We ran GGA-PBEsol on tetragonal InY2H2 in I4/mmm, tetragonal and found that its electrical resistivity of a square nanowire 8 nm wide at 300 K is 30.0 μΩ-cm.
We ran GGA-PBEsol on cubic AgTeS in P213, cubic and found that its volume per atom is 22.8 A^3/atom.
When orthorhombic SbSeI in Pnma, orthorhombic is calculated with r2SCAN+rVV10, the theoretical E_P at the smallest direct gap is 0.55 eV and the theoretical optical absorption edge minus bandgap is 0.11 eV.
When cubic AlBeCoTi in F-43m, cubic is calculated with r²SCAN, the volume per atom is 11.8 A^3/atom.
When orthorhombic RbF3 in Pnnm, orthorhombic is calculated with r2SCAN+rVV10, the energy relative to the most stable decomposition products is 29 meV atom⁻¹.
When hexagonal AlTi2B2 in P-6m2, hexagonal is calculated with r2SCAN, Reuss's bound at 300 K, the bulk modulus (Reuss bound) at 300 K calculated with r²SCAN is 158 GPa.
We ran r2SCAN+rVV10 with independent particles and HSE06's gap on monoclinic NbTaO2Cl4 in C2, monoclinic (gap: HSE06, wavelength: 378, thickness: 500) and found that its α at λ = 378 nm is 0.87 per μm, its photovoltaic efficiency limit for an absorber thickness of 500 nm is 9.8 % and its independent-particle electronic dielectric constant is 5.08.
We ran r2SCAN+rVV10 on triclinic ScPS4 in P-1, triclinic and found that its volume per atom is 22.0 A^3/atom.